First-principles data

Formula	Symmetry	Case	Functional	Result
cubic ruthenium aluminide (RuAl)	Pm-3m, #221	randomly distributed substitutional Pt on Ru sites, 2.8 per 100 lattice sites, or 6% of the Ru sites, atoms at rest, averaged over directions	r2SCAN + Kubo-Greenwood on PBEsol geometries	residual (zero-temperature) resistivity 3.9 uOhm cm; specific residual resistivity of the defects ρ0/c 1.4 μΩ cm per % of sites
3C-gallium phosphide	-	N_P-Va_Ga, charge -2, spin 1/2, about C1 symmetry, nucleus: P with 3 Ga at 2.34 to 2.37 Å, with the most spin	HSE	integrated spin magnetization in the atom's Voronoi volume 0.411 electrons; l = 0 projected spin population in the atom's PAW sphere 0.030 electrons; spin-up minus spin-down p occupation in the atom's PAW sphere 0.218 electrons; Nd↑ − Nd↓ in the atom's PAW sphere -0.001 electrons